At the r2SCAN meta-GGA level, paraelectric Bi2O9PbTa2 shows a density of 9.875 g/cm³, a mean distance to the nearest neighbour of 2.111 Å, a lattice constant a of 3.918 Å, a lattice constant c of 24.78 Å and a mean distance from the Pb site to its 12 nearest neighbours of 2.779 Å. As measured, it has c = 25.4 Å (tetragonal).